Simulation summary

## Y2NiPdGe [Imm2]
r2SCAN results
ΔE_f: -0.79 eV/atom

## tetragonal BaPtSi₃ [I4mm, no. 107]
WC results
N(E) within ~0.2 eV of E_F: 0.334 states/eV per atom

## trigonal ordered PbSe₀.₈Te₀.₂ [P3m1, no. 156]
HSE06 results
calculated lowest direct band-gap energy E_dir: 1.196 eV

## orthorhombic ReTiSe₄ [Cmmm, no. 65]
rMS-RPBEl results
volume per atom: 21.7 Å3/atom

## Tl4CdHgSi2Se8 [P-42m]
r2SCAN results
remark: doubtful
extinction coefficient at 589 nm: 0.327

## monoclinic MgBePbSiAs₄ [C2, no. 5]
HSE06 results
density: 5.063 g/cm³
nearest-neighbor distance averaged over all atoms: 2.371 Å
lattice parameter along the a axis: 8.104 Å
unit-cell edge length b: 11.31 Å
c: 12.85 Å
β (conventional cell): 108.3 °

## tetragonal FeIr₂Zn [P4/mmm, no. 123]
LDA results
remark: not the ground state
net magnetic moment μ: 0.36 μ_B/atom

## tetragonal SrAu₄Bi₄ [I4/m, no. 87]
optB88-vdW results
N(E) within ~0.2 eV of E_F: 0.351 states/eV per atom